Task: estimate the HSE06+SOC result for electrons in AgBa₂SbO₆ [I4/m].
Answer: thermoelectric power at 600 K and a carrier density of 1e+18 cm⁻³ -800 μV K⁻¹, thermoelectric power at 600 K and a carrier density of 1e+19 cm⁻³ -602 μV K⁻¹, thermoelectric power at 600 K and a carrier density of 1e+20 cm⁻³ -403 μV K⁻¹ and thermoelectric power at 600 K and a carrier density of 1e+21 cm⁻³ -207 μV K⁻¹